Within r2SCAN+rVV10, a (11-20) slab of Au1 Ni2 Sn2 (P3m1) (slab thickness = 8.5 Å) is found to have a near-Fermi-level density of states (DOS, window half-width ≈ 0.2 eV) of 0.564 states/eV per atom. Within optB88-vdW, a (010) slab of Ag3 F2 S1 (Immm) (slab thickness = 4.9 Å) is found to have a near-Fermi-level density of states (DOS, window half-width ≈ 0.2 eV) of 0.264 states/eV per atom. Ag2 Sn1 Zn2 (P4/mbm) was studied in GGA-PBEsol, where its near-Fermi-level density of states (DOS, window half-width ≈ 0.2 eV) equals 0.315 states/eV per atom. Within HSE06+D3(BJ), a 2D sheet of Pt1 S6 V2 (C2/m) (1 monolayer) is found to have a near-Fermi-level density of states (DOS, window half-width ≈ 0.2 eV) of 0.125 states/eV per atom. A (110) slab of Au2 Pd8 Te1 (C2/m) (slab thickness = 11.6 Å) was studied in OFR2, where its near-Fermi-level density of states (DOS, window half-width ≈ 0.2 eV) equals 0.904 states/eV per atom. The (100) surface of LaPd2SbP (P4/nmm) (4.5 Å film) was studied in r2SCAN+SOC, where its near-Fermi-level density of states (DOS, window half-width ≈ 0.2 eV) equals 0.508 states/eV per atom. Within HSE, a (10-10) slab of O1 Sc2 Zr1 (P6_3/mmc) (slab thickness = 10.9 Å) is found to have a near-Fermi-level density of states (DOS, window half-width ≈ 0.2 eV) of 0.741 states/eV per atom. Within GGA-PBEsol, a (11-20) slab of Fe1 Ir2 Pd1 (R-3m) (slab thickness = 6.7 Å) is found to have a near-Fermi-level density of states (DOS, window half-width ≈ 0.2 eV) of 1.347 states/eV per atom, a spin polarization near the Fermi level of 6.62 % and a maximum local spin moment of 2.843 μB. Within HSE, a (110) slab of Au1 Zn2 Zr1 (F-43m) (slab thickness = 9.1 Å) is found to have a near-Fermi-level density of states (DOS, window half-width ≈ 0.2 eV) of 0.370 states/eV per atom. Within GGA-PBEsol, a (001) slab of Co1 Ge4 Ir2 (C2/m) (slab thickness = 11.1 Å) is found to have a near-Fermi-level density of states (DOS, window half-width ≈ 0.2 eV) of 0.505 states/eV per atom. Within SCAN+rVV10, a (101) slab of Al1 Y8 (I4/mmm) (slab thickness = 8.7 Å) is found to have a near-Fermi-level density of states (DOS, window half-width ≈ 0.2 eV) of 1.586 states/eV per atom. Within MVS, a (100) slab of Ga2 V1 Zn1 (I-4m2) (slab thickness = 9.1 Å) is found to have a near-Fermi-level density of states (DOS, window half-width ≈ 0.2 eV) of 0.562 states/eV per atom, a spin polarization near the Fermi level of -10.70 % and a maximum local spin moment of 2.021 μB. A (110) slab of Sc1 Zn2 Zr1 (Fm-3m) (slab thickness = 7.0 Å) was studied in r2SCAN+SOC, where its near-Fermi-level density of states (DOS, window half-width ≈ 0.2 eV) equals 0.947 states/eV per atom. A (110) slab of Ag5 Ga4 Zn2 (C2/m) (slab thickness = 9.0 Å) was studied in GGA-PBEsol, where its near-Fermi-level density of states (DOS, window half-width ≈ 0.2 eV) equals 0.298 states/eV per atom. A (0001) film of Au3Cu (about 12 Å thick ({0001} on the underlying hexagonal axes), with Zn for the outermost Au) was studied in HSE (remark: doubtful), where its near-Fermi-level density of states (DOS, window half-width ≈ 0.2 eV) equals 0.291 states/eV per atom. A (11-20) slab of Al1 W2 (P-3m1) (slab thickness = 11.1 Å) was studied in r2SCAN+SOC, where its near-Fermi-level density of states (DOS, window half-width ≈ 0.2 eV) equals 0.528 states/eV per atom. A (110) slab of Co3 Cu1 Pt4 (P4/mmm) (slab thickness = 5.7 Å) was studied in HSE (remark: doubtful: the cells may be in different spin or electronic states, so their differences needn't come from the stated change), where its near-Fermi-level density of states (DOS, window half-width ≈ 0.2 eV) equals 0.346 states/eV per atom, its spin polarization near the Fermi level equals -29.72 % and its maximum local spin moment equals 2.576 μB. A (110) slab of Fe3 Pd5 (P4/mmm) (slab thickness = 9.6 Å) was studied in r²SCAN, where its near-Fermi-level density of states (DOS, window half-width ≈ 0.2 eV) equals 0.623 states/eV per atom, its spin polarization near the Fermi level equals -65.38 % and its maximum local spin moment equals 3.400 μB. Within HLE17, LuPb2 (I4/mmm) is found to have a near-Fermi-level density of states (DOS, window half-width ≈ 0.2 eV) of 0.802 states/eV per atom and an average band velocity magnitude at EF of 6.999 10⁵ m/s. The (010) surface of In2Te (Cmcm) (19.4 Å film) was studied in GGA-PBEsol, where its near-Fermi-level density of states (DOS, window half-width ≈ 0.2 eV) equals 0.344 states/eV per atom. Within r²SCAN, the (100) surface of CoNiSi4 (Pmmn) (3.8 Å film) is found to have a near-Fermi-level density of states (DOS, window half-width ≈ 0.2 eV) of 0.385 states/eV per atom. Within r2SCAN+D3(BJ), a 2D sheet of Hf1 S6 Ta1 Zr1 (P312) (number of layers: 2) is found to have a near-Fermi-level density of states (DOS, window half-width ≈ 0.2 eV) of 0.408 states/eV per atom. A (11-20) slab of N2 P1 Sn1 Zr4 (P-6m2) (slab thickness = 6.7 Å) was studied in GGA-PBEsol, where its near-Fermi-level density of states (DOS, window half-width ≈ 0.2 eV) equals 0.560 states/eV per atom. Al4 Co2 Ni1 Rh1 (R-3m) was studied in GGA-PBEsol, where its near-Fermi-level density of states (DOS, window half-width ≈ 0.2 eV) equals 0.495 states/eV per atom, its spin polarization near the Fermi level equals 14.37 % and its maximum local spin moment equals 0.441 μB. Sc4C2SSe (P-6m2) was studied in r2SCAN+SOC, where its near-Fermi-level density of states (DOS, window half-width ≈ 0.2 eV) equals 0.052 states/eV per atom. The (010) surface of La3NTeSe (P21/m) (8.4 Å film) was studied in HSE, where its near-Fermi-level density of states (DOS, window half-width ≈ 0.2 eV) equals 0.504 states/eV per atom. Within r²SCAN, the (100) surface of Mg2Pd2In3 (C2/m) (9.1 Å film) is found to have a near-Fermi-level density of states (DOS, window half-width ≈ 0.2 eV) of 0.366 states/eV per atom. Pt3Sn (P63/mmc) was studied in HSE, where its near-Fermi-level density of states (DOS, window half-width ≈ 0.2 eV) equals 0.343 states/eV per atom. A (11-20) film of NiSn (about 14 Å thick, with Sb for the outermost Sn) was studied in LDA (remark: doubtful), where its near-Fermi-level density of states (DOS, window half-width ≈ 0.2 eV) equals 0.632 states/eV per atom. Within vdW-DF2, Ag2 Cu5 (I4/mmm) is found to have a near-Fermi-level density of states (DOS, window half-width ≈ 0.2 eV) of 0.279 states/eV per atom. Within GGA-PBEsol, a (010) slab of Ag1 Pd8 Zn2 (Immm) (slab thickness = 10.3 Å) is found to have a near-Fermi-level density of states (DOS, window half-width ≈ 0.2 eV) of 1.102 states/eV per atom. fcc metallic rhodium was studied in WC, where its near-Fermi-level density of states (DOS, window half-width ≈ 0.2 eV) equals 1.306 states/eV per atom and its average band velocity magnitude at EF equals 6.090 10⁵ m/s.